Calculated properties

1. IrSbP (P21/c): r2SCAN optical dielectric constant 17.4, ε_ionic 7.19, optical refractive index 4.18, Δn 0.225, reflectance in the transparent region below the gap 0.377, electronic polarizability αe 11.3 Å³ per formula unit
2. WMoSeS3 (P-6m2, hexagonal): HSE06 optical dielectric constant 11.1, optical refractive index 3.34, Δn 1.384, reflectance in the transparent region below the gap 0.290, electronic polarizability αe 20.7 Å³ per formula unit
3. Sr2Ga2O5 (Pbca): HSE06 optical dielectric constant 3.21, optical refractive index 1.79, Δn 0.009, reflectance in the transparent region below the gap 0.080, electronic polarizability αe 13.0 Å³ per formula unit
4. ZnSn2F6 (P21/c, monoclinic): r2SCAN optical dielectric constant 2.61, ε_ionic 5.02, optical refractive index 1.62, Δn 0.031, reflectance in the transparent region below the gap 0.056, electronic polarizability αe 13.7 Å³ per formula unit
5. MgCd3O4 (Cmmm, orthorhombic): HSE06 optical dielectric constant 4.57, optical refractive index 2.14, Δn 0.010, reflectance in the transparent region below the gap 0.132, electronic polarizability αe 12.7 Å³ per formula unit
6. Ba2PdO3 (Immm, orthorhombic): r2SCAN optical dielectric constant 5.36, optical refractive index 2.31, Δn 0.308, reflectance in the transparent region below the gap 0.157, electronic polarizability αe 14.9 Å³ per formula unit, largest ωLO among the polar modes 616 1/cm
7. rhodonite (CaMn4Si5O15): HSE06 optical dielectric constant 2.95, optical refractive index 1.72, Δn 0.012, reflectance in the transparent region below the gap 0.070, electronic polarizability αe 27.7 Å³ per formula unit [measured: refractive index = 1.739 (rhodonite, at 589 nm, greatest principal value), size of the birefringence = 0.013 (rhodonite, single crystal)]
8. Sn2P2Se6 (Pc, monoclinic): r²SCAN and r²SCAN+rVV10 optical dielectric constant 9.35, ε_ionic 19.2, optical refractive index 3.06, Δn 0.130, reflectance in the transparent region below the gap 0.257, electronic polarizability αe 46.0 Å³ per formula unit